DFT results

Crystal & Symmetry & Functional & Remark & Enthalpy of mixing ΔH$_{mix}$ from the P3m1 end members Ge$_5$Si$_3$ and C$_5$Si$_3$ [meV/atom] \\
\hline
Ge$_2$C$_3$Si$_3$ & P3m1 & rev-vdW-DF2 & doubtful: the cell and its end members may not have kept one structure & 92.89 \\